DFT results

Q: What does PET-OMat-S+D3(BJ) (machine-learned potential) give for ZnMg₅S₃Se₃ [R3, no. 146]?
A: The ΔE_f is -1.24 eV/atom.

Task: estimate the PET-OMAD-S (machine-learned potential) result for Zn₂BeS₃ [Imm2, no. 44].
Answer: ΔE_f -0.91 eV/atom